Calculated properties

Calculations on PdAu3Zn4 (P4/mmm) with DFT-r2SCAN yield a softest optical mode frequency at q = 0 (negative if unstable) of 42.98 1/cm.
With DFT-PBEsol, we obtain for Pt₂Sc₃Mg (P4/mmm) a softest optical mode frequency at q = 0 (negative if unstable) of 66.82 1/cm.
With SevenNet-0 (machine-learned potential), we obtain for Al₃In₄NP₆ (R3m) (in the Ga₄Al₃NP₆ lattice) a softest optical mode frequency at q = 0 (negative if unstable) of 13.41 1/cm.
Calculations on Pt₃Nb (Pm3̄m) ((001) in-plane biaxial strain of +0.5%) with DFT-PBEsol yield a softest optical mode frequency at q = 0 (negative if unstable) of 103.3 1/cm.
With DFT-r2SCAN, we obtain for ZnAu₂CaSr (Imm2) ([001] axis strained uniaxially by +2%) a softest optical mode frequency at q = 0 (negative if unstable) of 54.19 1/cm.
With DFT-PBEsol, we obtain for Mo2RhC (P63/mmc) a softest optical mode frequency at q = 0 (negative if unstable) of 62.16 1/cm, a phonon-limited basal-plane resistivity at 300 K of 23.68 μΩ cm, a c-axis resistivity due to electron-phonon scattering at 300 K of 21.16 μΩ cm, an electron-phonon interaction constant lambda of 0.686 and an electron mean free path λ (300 K) of 3.302 nm.
Calculations on Cd₂SnRb₂Te₄ (C2/m) (in the Rb₂SnZn₂Te₄ lattice) with DFT-r2SCAN yield a softest optical mode frequency at q = 0 (negative if unstable) of 37.00 1/cm.
Calculations on TiSTe (P3̄m1) with optB88-vdW yield a softest optical mode frequency at q = 0 (negative if unstable) of 25.38 1/cm.